Task: estimate the MACE-MPA-0 (machine-learned potential) result for HfTi₅C₂N₂ [C2].
Answer: K0 204 GPa

Q: What does DFT-r2SCAN give for stishovite (SiO₂)?
A: The K0 is 310 GPa.
Experiment gives it a bulk modulus of 313 GPa (stishovite).